Calculated properties

formula, case, method, lowest Wiberg bond order from W to the ligand's O, highest Wiberg bond order from W to the ligand's O, Wiberg bond order from W to oxo
[WO(O2)3]2− in water, "roughly pentagonal bipyramidal, singlet, ligand bound by 6 O; ligand, in any protonation state: peroxide", ωB97M-V/SMD//B3LYP-D4 with no outer waters, 0.50, 0.69, 1.60